First-principles data

Within DFT (PBE), rhombohedral NaTiNBr in R3m, no. 160 ((112̄0) plane strained biaxially by +1%) is found to have an electronic DOS in a window of about ±0.2 eV centered on the Fermi energy of 0.328 states/eV per atom, a mean Fermi velocity ⟨v_F⟩ of 1.831 10⁵ m/s, a spin polarisation in the vicinity of the Fermi level of 55.49 % and a maximum local spin moment of 1.027 μB.
LiGa2 in P6/mmm was studied in PBE+D3(BJ), where its DOS at E_F equals 0.333 states/eV per atom.
cubic perovskite cesium cadmium fluoride in Pm3̄m, no. 221 (+2% [110] uniaxial strain) was studied in DFT (PBE), where its volume per atom equals 19.0 A^3/atom.
Within DFT (PBEsol), tetragonal NbCo₂Ru in P4/mmm, no. 123 is found to have an elastic stiffness coefficient c13 of 199.6 GPa, an elastic stiffness coefficient c33 of 398.0 GPa, an elastic stiffness coefficient c44 of 184.0 GPa, a Poisson's ratio (Voigt–Reuss–Hill average) of 0.286, an aggregate compressional wave velocity V_P of 6.615 km s⁻¹ and an isotropic aggregate V_S of 3.622 km s⁻¹.
Pb2TiNbO6 in Pmm2 was studied in DFT (PBE), where its electronic DOS in a window of about ±0.2 eV centered on the Fermi energy equals 0.246 states/eV per atom.
rhombohedral Li₂Mg₄CoAu in R3̄m, no. 166 (+1.2% [0001] uniaxial strain) was studied in MACE-MPA-0 (machine-learned potential), where its energy difference ΔE with respect to the unstrained lattice equals 0.679 meV per atom and its stress along the uniaxial loading direction (positive for tension) equals 1.057 GPa.
Within DFT (PBE), orthorhombic ZrWNi in Imma, no. 74 (FM) is found to have a volume per atom of 16.5 A^3/atom.
A 2D sheet of ordered In₀.₇₅Ga₀.₂₅S (isotropic in-plane strain of +0.5%) was studied in DFT (PBE) (remark: doubtful), where its conduction band minimum below the vacuum level equals 4.47 eV.
monoclinic HfNbV₂O₈ in P2, no. 3 was studied in r2SCAN meta-GGA, where its calculated VBM–CBM gap equals 0.00 eV.
Within SevenNet-l3i5 (machine-learned potential), tetragonal NbZrGe₂O₈ in P4̄m2, no. 115 (under an applied pressure of 4.5 GPa) is found to have a volume per atom of 10.8 A^3/atom.
Within DFT (PBEsol), GeHf3O8 in Immm is found to have a density of 8.643 g/cm^3, a nearest-neighbor distance averaged over all atoms of 1.981 angstrom, a lattice parameter a of 6.292 angstrom, a lattice parameter b of 6.703 angstrom, a unit cell dimension c of 6.707 angstrom and an average Hf-site bond length (6 nearest neighbors) of 2.081 angstrom.
spinel zinc gallate in Fd3̄m, no. 227 was studied in PBE0@PBE, where its calculated VBM–CBM gap equals 5.02 eV.
rhombohedral Mg₄AlSb in R3̄m, no. 166 was studied in PET-OMAD-S (machine-learned potential) (remark: without LO-TO splitting), where its maximum zone-center phonon frequency (no LO-TO splitting) equals 313 cm⁻¹.
Within PET-MAD-S 1.6 (machine-learned potential), tetragonal ordered Zr₀.₇₅Ti₀.₂₅N in P4/mmm, no. 123 is found to have a lowest zone-center optical phonon frequency (negative if imaginary) of 121.0 cm⁻¹.
Within PET-MAD-S 1.6 (machine-learned potential), Al2AsSb in R3m (-2% uniaxial strain along [11-20]) is found to have a volume per atom of 25.9 A^3/atom.
Within PET-MAD-S 1.6 (machine-learned potential), Cd2SSe in P3m1 is found to have a volume per atom of 27.0 A^3/atom.
Within DFT (PBEsol), t-hafnium dioxide ((110) plane strained biaxially by +1%) is found to have an energy difference ΔE with respect to the unstrained lattice of 2.689 meV per atom and an average in-plane normal stress (+ tensile, − compressive) of 4.281 GPa.
Within HSE06@PBE, rhombohedral Ca₂PI in R3̄m, no. 166 (+1.2% [112̄0] uniaxial strain) is found to have a calculated VBM–CBM gap of 2.60 eV.
Cd5S3Se2 in R3m (+1% biaxial strain in the (0001) plane) was studied in DFT (PBEsol), where its volume per atom equals 26.3 A^3/atom.
Within rigid-ion Morse (force field), ilmenite magnesium metastannate (under an applied pressure of 5 GPa) is found to have a volume per atom of 11.1 A^3/atom.
Within r2SCAN+rVV10, W2MoReSe8 in P3m1 (at 4 GPa) is found to have an electronic DOS in a window of about ±0.4 eV centered on the Fermi energy of 0.235 states/eV per atom.
Within vdW-DF2, cubic Mo₆GaSb in Pm3̄, no. 200 is found to have a calculated VBM–CBM gap of 0.00 eV.
trigonal ordered Mg₀.₅Zn₀.₅O in P3m1, no. 156 ((101̄0) plane strained biaxially by -1%) was studied in PBE+D3, where its CBM effective mass equals 0.25 m0.
Sn2Cd2Se3Te in Pmmm (+0.75% biaxial strain in the (001) plane) was studied in DFT (PBE), where its volume per atom equals 27.2 A^3/atom.